Calculated properties

YRu3AlSi [P-6m2], neutral Ru antisite on the Al site (Ru_Al), 36-atom cell
functional: r2SCAN
density of states within about 0.4 eV of the Fermi level: 0.887 states/eV per atom

TaMoSe4 [P-3m1], Bi-for-Se substitution (Bi_Se) (site 1 of 4), 12.5% Bi
functional: LDA
remark: doubtful: the average over energy may be far from the value at the Fermi level itself, and can even change the other way
density of states within about 0.4 eV of the Fermi level: 0.296 states/eV per atom

NbMoTi2Si4 [Pmm2], Hf substituting for Ti (next to 4 Mo and 6 Si), 1 in 8
functional: r2SCAN+rVV10
density of states within about 0.4 eV of the Fermi level: 0.465 states/eV per atom

ordered Ta1.5Nb0.5CS2, 2D sheet
functional: rev-vdW-DF2
density of states within about 0.4 eV of the Fermi level: 0.274 states/eV per atom

LaCoO3 [R-3c], Sn-for-Co substitution (Sn_Co), 1 in 8
functional: r2SCAN
density of states within about 0.4 eV of the Fermi level: 0.173 states/eV per atom
spin polarisation near the Fermi level: -86.05 %
net spin moment of the cell: 11 μB
largest spin moment on one atom: 2.767 μB

PuNi3-type ThFe3
functional: PBEsol
density of states within about 0.4 eV of the Fermi level: 1.226 states/eV per atom
spin polarisation near the Fermi level: -39.17 %
largest spin moment on one atom: 2.210 μB

CeMg2Si2-type BaPd2As2, Sb-for-As substitution (Sb_As), 25% Sb
functional: PBEsol
density of states within about 0.4 eV of the Fermi level: 0.500 states/eV per atom

Mo2Pt3Au3 [P4mm], Zn-for-Au substitution (Zn_Au) (next to 4 Au, 4 Mo and 4 Pt), 8.33% Zn
functional: PBE
density of states within about 0.4 eV of the Fermi level: 1.498 states/eV per atom